Calculated properties

- intermetallic MnFe$_3$ (space group #139): r2SCAN absorption of a small sphere in water (400 to 700 nm) 17 μm²/μm³, absorption of a small sphere in water (700 to 1350 nm) 7.4 μm²/μm³
- LaNiIr (space group P-6m2): r2SCAN absorption of a small sphere in water (400 to 700 nm) 10 μm²/μm³, absorption of a small sphere in water (700 to 1350 nm) 2.6 μm²/μm³
- ScHfZn4 (space group F-43m): r2SCAN absorption of a small sphere in water (400 to 700 nm) 24 μm²/μm³, absorption of a small sphere in water (700 to 1350 nm) 4.3 μm²/μm³
- palladium telluride Pd$_8$Te (space group #139): r2SCAN absorption of a small sphere in water (400 to 700 nm) 18 μm²/μm³, absorption of a small sphere in water (700 to 1350 nm) 3.1 μm²/μm³
- intermetallic ZrNi$_3$Zn$_9$ (space group #12): r2SCAN absorption of a small sphere in water (400 to 700 nm) 17 μm²/μm³, absorption of a small sphere in water (700 to 1350 nm) 4.9 μm²/μm³
- intermetallic PdPtGa$_4$ (space group #123): r2SCAN absorption of a small sphere in water (400 to 700 nm) 26 μm²/μm³, absorption of a small sphere in water (700 to 1350 nm) 1.7 μm²/μm³
- Ca3Pd2Au7 (space group R-3m): r2SCAN absorption of a small sphere in water (400 to 700 nm) 26 μm²/μm³, absorption of a small sphere in water (700 to 1350 nm) 5.5 μm²/μm³
- scandium hafnium niobium nitride ScHf$_2$NbN$_4$ (space group #10): r2SCAN absorption of a small sphere in water (400 to 700 nm) 48 μm²/μm³, absorption of a small sphere in water (700 to 1350 nm) 2.3 μm²/μm³